Simulation summary

Crystal & Symmetry & Method & Remark & Result \\
\hline
Pt₃Hf₂Sc & P4/mmm & PBEsol & without LO-TO splitting & maximum zone-center phonon frequency (no LO-TO splitting) 221 1/cm \\
CaFe2SiP & I4mm & LDA (VWN) & - & N(E) within ~0.2 eV of E_F 0.777 states/eV per atom \\